Simulation summary

r2SCAN predicts that cubic Fe3Pt (Pm-3n) has a net magnetic moment μ of 2.3 μ_B/atom. Experimentally, Fe3Pt (Cu3Au (L1_2) type, ordered, Pm-3m) has a saturation moment per atom of 2.2 μB (extrapolated to 0 K, magnetization).

r2SCAN+rVV10 gives tetragonal Rb2(OH)2·H2O (P42cm) a net magnetic moment μ of 0.0 μ_B/atom.

r2SCAN gives monoclinic Rb3NaPd2H4 (P21/m) a net magnetic moment μ of 0.0 μ_B/atom.

r2SCAN predicts that ilmenite NaBiO3 (R-3) has a net magnetic moment μ of 0.0 μ_B/atom.

r2SCAN+rVV10 predicts that monoclinic NaSc2InS4 (P2/m) has a net magnetic moment μ of 0.0 μ_B/atom.

r2SCAN predicts that hexagonal NaNbO3 (P63/m) has a net magnetic moment μ of 0.0 μ_B/atom.

r2SCAN+rVV10 gives tetragonal NaPb2GdTe4 (I4/mmm) a net magnetic moment μ of 0.0 μ_B/atom.

LDA gives hexagonal NiZr2NbTe6 (P6322) a net magnetic moment μ of 0.0 μ_B/atom.

r2SCAN+rVV10 predicts that orthorhombic SrLa2I6 (Fmmm) (remark: the magnetic order is undecided) has a net magnetic moment μ of 0.0 μ_B/atom.

r2SCAN predicts that orthorhombic OsNCl4 (Cmc21) has a net magnetic moment μ of 0.0 μ_B/atom.

HSE06 gives HfO(OH)Cl (P21/m) a net magnetic moment μ of 0.0 μ_B/atom.

r2SCAN predicts that tetragonal Li2Hf3Os2In2 (I4/mmm) has a net magnetic moment μ of 0.0 μ_B/atom.

r2SCAN+rVV10 predicts that rhombohedral NaCu4Si2 (R-3m) has a net magnetic moment μ of 0.0 μ_B/atom.

PBE predicts that WReOs7Pd (Amm2) has a net magnetic moment μ of 0.0 μ_B/atom.

r2SCAN+rVV10 predicts that tetragonal CaBiO2Cl (P4mm) has a net magnetic moment μ of 0.0 μ_B/atom.

PBE predicts that hexagonal Sc3Ni3AsP2 (P-62m) has a net magnetic moment μ of 0.0 μ_B/atom.